{"compound": "hafnium zirconium nitride HfZr5N6", "space_group": "P-6m2, No. 187", "method": "rSCAN", "electronic DOS in a window of about ±0.4 eV centered on the Fermi energy [states/eV per atom]": 0.247}
{"compound": "Au2ZnSiH8", "space_group": "P3m1, No. 156", "method": "r2SCAN meta-GGA", "remark": "doubtful", "electronic DOS in a window of about ±0.4 eV centered on the Fermi energy [states/eV per atom]": 0.130}
{"compound": "vanadium tin telluride VSnTe4", "space_group": "P3m1, No. 156", "system": "spin-restricted", "method": "LDA (VWN)", "electronic DOS in a window of about ±0.4 eV centered on the Fermi energy [states/eV per atom]": 0.955}
{"compound": "FeCl2", "space_group": "C2/m", "measured": "FeCl2 (CdCl2 type, R-3m): ordered moment 4.5 μB (for Fe, extrapolated to 0 K)", "method": "optB86b-vdW", "remark": "not the ground state", "electronic DOS in a window of about ±0.4 eV centered on the Fermi energy [states/eV per atom]": 0.940, "maximum site-projected spin moment [μB]": 3.475}
{"compound": "TaSeS", "space_group": "P-6m2, No. 187", "method": "rev-vdW-DF2", "remark": "doubtful", "electronic DOS in a window of about ±0.4 eV centered on the Fermi energy [states/eV per atom]": 0.631}
{"compound": "cobalt nickel silicide Co3Ni2Si10", "space_group": "C2/m, No. 12", "system": "[001] axis strained uniaxially by +1%", "method": "r2SCAN meta-GGA", "electronic DOS in a window of about ±0.4 eV centered on the Fermi energy [states/eV per atom]": 0.198, "energy relative to the unstrained structure [meV per atom]": 1.163, "applied uniaxial stress (σ > 0 for tension) [GPa]": 2.995}
{"compound": "trinickel boride", "space_group": "Pnma, No. 62", "system": "at p = 6 GPa", "method": "optB88-vdW", "electronic DOS in a window of about ±0.4 eV centered on the Fermi energy [states/eV per atom]": 0.884}
{"compound": "Nb2TaMoP4", "space_group": "P-6m2", "system": "on the lattice of W2TaMoP4", "method": "PW91", "electronic DOS in a window of about ±0.4 eV centered on the Fermi energy [states/eV per atom]": 0.328}
{"compound": "SnGe2", "space_group": "P3m1", "method": "r2SCAN meta-GGA", "electronic DOS in a window of about ±0.4 eV centered on the Fermi energy [states/eV per atom]": 0.081}
{"compound": "tantalum niobium nitride TaNbN2", "space_group": "P-6, No. 174", "system": "(0001)-plane biaxial strain: +3%", "method": "PW91", "electronic DOS in a window of about ±0.4 eV centered on the Fermi energy [states/eV per atom]": 0.135}
{"compound": "Re4S3Se5", "space_group": "Cm, No. 8", "method": "PBE+D3(BJ)", "electronic DOS in a window of about ±0.4 eV centered on the Fermi energy [states/eV per atom]": 0.296}
{"compound": "vanadium tungsten titanium oxide V2WTiO8", "space_group": "Pm, No. 6", "method": "DFT-LDA", "electronic DOS in a window of about ±0.4 eV centered on the Fermi energy [states/eV per atom]": 0.453, "spin polarization around the Fermi energy [%]": 45.82, "maximum site-projected spin moment [μB]": 1.355}